Task: estimate the PBEsol result for a single Co adatom on Cu(111) with Mn in a quarter of its top layer (remark: the added element's arrangement is assumed).
Answer: shortest adatom–Mn bond length at the global-minimum site 2.14 Å, adsorption height at the most stable site, measured from the clean surface's topmost atom 1.59 Å, Bader charge q in the most favorable site 0.04 e and absolute Hirshfeld spin moment of the adatom at its most stable site 1.95 μ_B